First-principles data

Rh₂SbSnSr (P4/nmm, No. 129)
functional: r2SCAN
average QTAIM atomic volume of Sr: 18.8 Å³
average QTAIM atomic volume of Rh: 23.1 Å³
average QTAIM atomic volume of Sn: 22.9 Å³
average QTAIM atomic volume of Sb: 23.3 Å³

Ca₈GaZn₂ (C2/m, No. 12)
functional: r2SCAN
G: 13.4 GPa
modulus of elasticity in tension: 34.1 GPa
Poisson's ratio (μ): 0.27
ρ: 2.48 g cm⁻³
modulus of hydrostatic compression: 24.5 GPa
A_U: 0.68

Br₈KPb₂Ti (P1̄, No. 2)
functional: r2SCAN+U+rVV10
magnetization M: 0.08 Bohr magnetons per atom

GaRu₃Sc₄ (R3̄m, No. 166)
functional: r2SCAN
ρ × λ (worst axis): 15.8 ×10⁻¹⁶ Ω m²

MgO₈P₂SrV (P1̄, No. 2)
functional: r2SCAN+U
bulk modulus B_0: 81 GPa

Ge₄Pt₄Y₃ (Immm, No. 71)
functional: r2SCAN
bulk modulus B_0: 142 GPa

Bi₂Cs₂RbSc (Ibam, No. 72)
functional: r2SCAN+rVV10
absolute value of the nuclear quadrupole coupling constant of rubidium: 25.7 MHz
highest Rb NQR frequency: 12.8 MHz
electric field gradient (EFG) V_zz at scandium nuclei: -1.79 ×10²¹ V/m²
asymmetry parameter η of the Sc EFG tensor: 0.07
absolute value of the nuclear quadrupole coupling constant of scandium: 9.55 MHz
highest Sc NQR frequency: 2.04 MHz

CaCs₂MgP₂ (P4̄m2, No. 115)
functional: r2SCAN+rVV10
electric field gradient (EFG) V_zz at phosphorus nuclei: -4.90 ×10²¹ V/m²
asymmetry parameter η of the P EFG tensor: 0.69

Hf2RuCu (P4/mmm)
functional: r2SCAN
DOS at the Fermi level (SOC included): 0.66 per eV per atom
SOC-corrected cohesive energy: 5.98 eV per atom

ScPd6Au5 (Immm)
functional: r2SCAN
electronic density of states at the Fermi level N(E_F): 0.27 per eV per atom

AuPSe (Pca2₁, No. 29)
functional: r2SCAN+rVV10
bulk modulus B_0: 47 GPa

weberite-type O₇Sm₃Ta (Cmcm, No. 63)
functional: r2SCAN
mean atomic volume: 14.0 Å³ per atom

C₁₁H₁₅N₅O₃ (P1̄, No. 2)
functional: r2SCAN+rVV10
average electron effective mass: 10.00 m_e

Sc2(HPO3)3 (P63/m)
functional: r2SCAN+SOC
valence-band spin splitting: 0.00 meV
linear-in-k valence-band spin-splitting parameter: 0.00 eV Å
spin-orbit-induced spin splitting in the conduction band: 0.00 meV
linear spin-splitting coefficient of the conduction band: 0.00 eV Å

Se₂Yb (P4/nmm, No. 129)
functional: r2SCAN
d ln μ/d ln V of the magnetic moment μ: -0.22
modulus of hydrostatic compression: 65.2 GPa

C₆H₆BrClKNO₃S (P2₁/c, No. 14)
functional: r2SCAN+rVV10
electron mass parallel to the c-axis: 2.0 m_e
conduction-band effective mass along b: 3.6 m_e